Calculated properties

BaFeF4 (Cmc21) was studied in PBEsol+U (remark: signs depend on the cell's orientation), where its piezo coefficient d15 equals -1.9 pC/N, its piezo coefficient d24 equals 25.8 pC/N, its piezo coefficient d31 equals 3.9 pC/N, its piezo coefficient d32 equals 0.7 pC/N and its piezo coefficient d33 equals -10.2 pC/N. Within r²SCAN, monoclinic S2 Se1 Zn3 (No. 9) (at a temperature of 300 K) is found to have a cubic force at classical thermal amplitudes (% of harmonic) of 21 and a 4ph percentage of the scattering rate of heat-carrying modes of 14. Within r²SCAN, tetragonal Ba2 Hf1 O2 S2 (No. 139) is found to have a u_rms of S along c at 298 K of 0.079 Å and a u_rms,⊥c(S, 298 K) of 0.087 Å. Within r²SCAN, tetragonal Cd2 Ge1 P4 Si1 (No. 82) (at a temperature of 300 K) is found to have a lattice thermal conductivity κL of 13 W/(m K), a lattice thermal conductivity without isotope scattering of 13 W/(m K), a polycrystalline lattice thermal conductivity (100 nm grain size) of 3.5 W/(m K), a lattice thermal diffusivity of 7.7 mm²/s, a constant-volume volumetric heat capacity ρc_v of 1.65 MJ/(m³ K) and a heat-capacity-weighted relative anharmonic linewidth (% of phonon frequency) of 0.89. Within r2SCAN + SOC, holes in the valence band of orthorhombic Hf1 Pb1 S3 (No. 62) is found to have a Seebeck coefficient α for a doping density of 1e+18/cm³ at 600 K of 649 uV/K, a Seebeck coefficient α for a doping density of 1e+19/cm³ at 600 K of 451 uV/K, a Seebeck coefficient α for a doping density of 1e+20/cm³ at 600 K of 257 uV/K and a Seebeck coefficient α for a doping density of 1e+21/cm³ at 600 K of 86 uV/K. Within r2SCAN + SOC, holes in alpha-As2Te3 (C2/m) (remark: The undoped crystal's own electrons and holes change the coefficient by 10 μV/K or more up to 10¹⁹ per cm³ at 600 K and up to 10²⁰ at 900 K, and the second set's often at heavier doping and lower temperature too. Those values, of which some even have their sign reversed, hang on the gap, and on giving electrons and holes the same relaxation time. r2SCAN usually makes a gap too narrow. HSE06 gives these bands a gap of 0.58 eV) is found to have a maximum power factor per unit relaxation time (PF/τ) for Seebeck magnitudes ≥ 100 μV/K at 300 K of 12 ×10¹⁰ W/(m K² s). Holes in the valence band of rhombohedral Ba1 Li2 Mg2 Si2 (No. 166) was studied in r2SCAN + SOC (remark: The undoped crystal's own electrons and holes change the coefficient by 10 μV/K or more up to 10²⁰ per cm³ at 300 K, up to 10²⁰ at 600 K and up to 10²⁰ at 900 K, and the second set's often at heavier doping and lower temperature too. Those values, of which some even have their sign reversed, hang on the overlap, and on giving electrons and holes the same relaxation time. r2SCAN can close a real gap. HSE06 gives these bands no gap), where its Seebeck coefficient α for a doping density of 1e+18/cm³ at 600 K equals -26 uV/K, its Seebeck coefficient α for a doping density of 1e+19/cm³ at 600 K equals -22 uV/K, its Seebeck coefficient α for a doping density of 1e+20/cm³ at 600 K equals 17 uV/K and its Seebeck coefficient α for a doping density of 1e+21/cm³ at 600 K equals 55 uV/K. Within r2SCAN+rVV10, orthorhombic P2 S7 U1 (No. 70) (at a temperature of 600 K) is found to have a median speed of the phonons responsible for heat conduction along the hardest heat-flow direction of 1.1 km/s and a median τ of heat-carrying phonons along the direction of lowest κ of 11 ps. Within r2SCAN+U, monoclinic Ba3 Mn1 O9 Sb2 (No. 15) is found to have a closest Sb–O contact distance of 1.93 Å, a closest Mn–O contact distance of 2.15 Å and a closest Ba–O contact distance of 2.83 Å. As2Se3 (P-3m1) was studied in r2SCAN+rVV10, where its formation energy per atom equals -0.1 eV atom⁻¹. Measurements on As2Se3 (phase not stated) find a formation enthalpy of -103 kJ/mol (single crystal, 298.15 K, uncertainty 21 kJ/mol, direct synthesis calorimetry). Within r²SCAN, orthorhombic indium gallium zinc oxide (No. 63) is found to have a mean on-site interatomic force constant (IFC) for Zn of 176 N/m, a mean on-site interatomic force constant (IFC) for In of 267 N/m, a mean on-site interatomic force constant (IFC) for Ga of 354 N/m and a mean on-site interatomic force constant (IFC) for O of 221 N/m. Within r2SCAN+rVV10, orthorhombic Cd1 Cu2 Ge1 Se2 Te2 (No. 42) is found to have a first moment of the normalized phonon density of states of 132 cm-1, a Debye characteristic temperature from the first moment of the phonon spectrum of 254 K, a largest phonon band gap of 33 cm-1, a zero-point vibrational energy of 24.6 meV/atom and a heat capacity per unit mass at constant volume and 298 K of 0.264 J/g·K.